Simulation summary

1. orthorhombic SrMnSbAs (space group Imm2): r2SCAN+rVV10 largest site-resolved magnetic moment 3.99 Bohr magnetons, magnetization 0.00 T, absolute value of the spin polarization at E_F 0.0 %, energy advantage of parallel spin alignment over the best alternative arrangement -402 meV per magnetic atom
2. Eu2HgO4 (space group C2/m): r²SCAN largest site-resolved magnetic moment 5.95 Bohr magnetons, magnetization 1.07 T, absolute value of the spin polarization at E_F 100 %, energy advantage of parallel spin alignment over the best alternative arrangement 0.0 meV per magnetic atom
3. layered LiVO₂: r2SCAN+U+rVV10 (remark: the magnetic order is undecided) largest site-resolved magnetic moment 1.47 Bohr magnetons, magnetization 0.00 T
4. MoTcO5 (space group Pnma): r2SCAN+U largest site-resolved magnetic moment 1.19 Bohr magnetons, magnetization 0.00 T, energy advantage of parallel spin alignment over the best alternative arrangement -154 meV per magnetic atom
5. triclinic CuMo₂Cl₇ (space group P1̄): r²SCAN largest site-resolved magnetic moment 1.96 Bohr magnetons, magnetization 0.00 T, energy advantage of parallel spin alignment over the best alternative arrangement -35 meV per magnetic atom
6. tetragonal K₃Pd₄F₁₂ (space group P4/mmm): r²SCAN largest site-resolved magnetic moment 1.17 Bohr magnetons, magnetization 0.00 T, energy advantage of parallel spin alignment over the best alternative arrangement -213 meV per magnetic atom
7. triclinic Nb₂V₂O₇F₅ (space group P1): PBE+U (remark: the magnetic order is undecided) largest site-resolved magnetic moment 0.70 Bohr magnetons, magnetization 0.05 T, energy advantage of parallel spin alignment over the best alternative arrangement 0.0 meV per magnetic atom
8. orthorhombic Mn₂Pt (space group Pnma): r²SCAN largest site-resolved magnetic moment 3.91 Bohr magnetons, magnetization 0.05 T, absolute value of the spin polarization at E_F 25 %, energy advantage of parallel spin alignment over the best alternative arrangement -188 meV per magnetic atom